Computed values

r2SCAN+rVV10 run on K2 Te3 Zr1 in P21/c finished: mean energy of the filled tellurium 5p states measured from the valence band edge = -1.69 eV
r²SCAN run on Cu1 La5 S8 in I-4 finished: mean energy of the filled sulfur 3p states measured from the valence band edge = -2.82 eV
r2SCAN+rVV10 run on Cl5 K2 Na1 Sn1 in Cmc21 finished: mean energy of the filled chlorine 3p states measured from the valence band edge = -2.30 eV
r2SCAN+rVV10 run on MnSn2SbTe5 in Cmc21 finished: mean energy of the filled antimony 5s states measured from the valence band edge = -9.09 eV, Sb 5p electron count per atom (filled states) = 2.8, Te 5s electron count per atom (filled states) = 1.8, mean energy of the filled tellurium 5s states measured from the valence band edge = -11.11 eV, Te 5p electron count per atom (filled states) = 4.4, mean energy of the filled tellurium 5p states measured from the valence band edge = -2.60 eV
r2SCAN+rVV10 run on chalcopyrite CdSnP2 finished: mean energy of the filled phosphorus 3p states measured from the valence band edge = -2.64 eV
r2SCAN+rVV10 run on Ca1 Cs2 Pa1 Se4 in P2/m finished: mean energy of the filled selenium 4p states measured from the valence band edge = -2.75 eV
r2SCAN+U+rVV10 run on Cl6 Cr1 In2 K1 in P21/c finished: mean energy of the filled chromium 3d states measured from the valence band edge = -3.16 eV, Cl 3p electron count per atom (filled states) = 5.5, mean energy of the filled chlorine 3p states measured from the valence band edge = -2.97 eV
r2SCAN+rVV10 run on Ag3 Rb1 S4 Zr1 in P-43m finished: mean energy of the filled sulfur 3p states measured from the valence band edge = -2.52 eV
r²SCAN run on Ag1 Li1 Pu2 Se4 in P2/m finished: mean energy of the filled selenium 4p states measured from the valence band edge = -2.95 eV
r2SCAN+U run on Rb3PuCl6 in P21/c finished: mean energy of the filled chlorine 3p states measured from the valence band edge = -2.62 eV
r2SCAN+rVV10 run on Cs2SnI4 in I4/mmm finished: mean energy of the filled iodine 5p states measured from the valence band edge = -2.62 eV
r2SCAN+rVV10 run on Cs1 Dy1 Se3 Zn1 in Cmcm finished: mean energy of the filled selenium 4p states measured from the valence band edge = -1.79 eV
r2SCAN+rVV10 run on Ag1 Br3 Li1 Tl1 in P21/m finished: mean energy of the filled bromine 4p states measured from the valence band edge = -1.91 eV
r2SCAN+rVV10 run on Br1 Cl4 Pa1 in Pnnm finished: mean energy of the filled chlorine 3p states measured from the valence band edge = -1.23 eV
r2SCAN+U run on Cl2 Cs2 I4 U1 in C2/m finished: mean energy of the filled iodine 5p states measured from the valence band edge = -1.30 eV, Cl 3p electron count per atom (filled states) = 5.4, mean energy of the filled chlorine 3p states measured from the valence band edge = -2.74 eV
r2SCAN+rVV10 run on K2 Se5 Sn2 in C2/c finished: mean energy of the filled selenium 4p states measured from the valence band edge = -1.74 eV